Calculations on Co3 Fe1 (space group P6_3/mmc) with DFT-r2SCAN yield a magnetic moment of 2.06 μ_B/atom.